Calculated properties

LAK ΔSCF on r2SCAN geometries run on glassy Ga2O3, nearest metal to an H on metal at an O vacancy holding one H (charge -1; with two electrons trapped on metals) (remark: not checked against measurements; a learned potential made the glass; some sites include a lasting rearrangement of the glass; most sites are probably less stable than at charge +1) finished: 1σ spread of the Ga 2p core-level binding-energy shift over 10 sites where that atom is Ga = 0.28 eV